{"compound": "a-SiO2 after densification", "system": "one NO molecule", "method": "r²SCAN on r²SCAN+rVV10 geometries", "remark": "not checked against measurements; the glass is a bond-switching model; the search can miss sites where the gas takes an electron or reacts", "solution energy at the lowest site (from the free gas, negative if bound, median over 5 cells) [eV]": 0.10}
{"compound": "borophosphosilicate glass with three B and two P to 14 Si (modelled as Si28B6P4O75)", "system": "one Ar atom", "method": "r²SCAN+rVV10", "remark": "not checked against measurements; the glass is a bond-switching model", "solution energy at the lowest site (from the free gas, negative if bound, median over 5 cells) [eV]": -0.25, "solution energy at the lowest site with zero-point energy (from the free gas, negative if bound, median over 5 cells) [eV]": -0.24}
{"compound": "hydrogen-free silicon oxycarbide glass with 9 atomic percent carbon (simulated as Si42C10O64)", "system": "one NO molecule", "method": "PBE0-D3(BJ) on r²SCAN+rVV10 geometries", "remark": "not checked against measurements; the glass is a bond-switching model; the search can miss sites where the gas takes an electron or reacts", "solution energy at the lowest site (from the free gas, negative if bound, median over 5 cells) [eV]": -0.30}
{"compound": "SiOCN glass (H atomic fraction 11%, model stoichiometry Si40O40N18C10H14)", "system": "one HF molecule", "method": "r²SCAN+rVV10", "remark": "not checked against measurements; the glass is a bond-switching model; for the intact gas, which may also react with the glass", "solution energy at the lowest site (from the free gas, negative if bound, median over 5 cells) [eV]": -0.75, "solution energy at the lowest site with zero-point energy (from the free gas, negative if bound, median over 5 cells) [eV]": -0.68}